Calculated properties

The As–B complex (As_{Si}–B_{Si}) in low quartz (silica) (charge +1, spin 1/2, about C1 symmetry, nucleus: As with 4 O at 1.66 to 1.68 Å, part of the defect, 3.92 Å from the atom with the most spin) was studied in DD-PBE0 on HSE06 geometries (remark: HSE06, which gave the structure, may spread the hole too far; the isotropic part lacks core polarization), where its isotropic hyperfine coupling to arsenic-75 equals -7.55 MHz and its ⁷⁵As anisotropic HFCC (A∥ − A_iso)/2 equals -0.10 MHz.
Within PBEsol on HSE06 geometries, the N–vacancy complex (N_{As}–V_{Ga}) in GaAs (gallium arsenide) (charge -1, spin 1, about Cs symmetry, nucleus: As with 4 Ga at 2.45 to 2.47 Å, 4.06 Å from the atom with the most spin, mean of 2 alike) (remark: the isotropic part lacks core polarization; in a test radical the isotropic part was over 25% off the all-electron value) is found to have an isotropic hyperfine coupling to arsenic-75 of 6.69 MHz and a ⁷⁵As anisotropic HFCC (A∥ − A_iso)/2 of 7.32 MHz.
As on O's site in β-Ga2O3 (space group C2/m) (charge 0, spin 1/2, on the O site with 3 Ga at a mean 1.91 Å, about Cs symmetry, nucleus: As with 3 Ga at 2.26 to 2.34 Å, part of the defect and with the most spin) was studied in HSE06 hybrid DFT (remark: this charge is never the stable one; the isotropic part lacks core polarization; in a test radical the isotropic part was over 25% off the all-electron value), where its isotropic hyperfine coupling to arsenic-75 equals 272 MHz and its ⁷⁵As anisotropic HFCC (A∥ − A_iso)/2 equals 230 MHz.